Calculations on Mg2ZnCdSSe3 in Cm (superlattice, 2/2 stacking) with HSE yield a calculated density of 4.080 g/cm3, a mean nearest-neighbour (NN) spacing of 2.486 Å, a lattice parameter a of 15.29 Å, a unit-cell parameter b of 4.146 Å, a cell parameter along the c axis of 14.42 Å and an interaxial angle β in the conventional cell of 118.1 degrees. With r²SCAN, we obtain for YSeS in Pmmm (superlattice, 1/1 stacking) a calculated density of 4.565 g/cm3, a mean nearest-neighbour (NN) spacing of 2.569 Å, a lattice parameter a of 4.012 Å, a unit-cell parameter b of 5.557 Å, a cell parameter along the c axis of 13.05 Å and a mean nearest-neighbour distance of Se of 2.580 Å.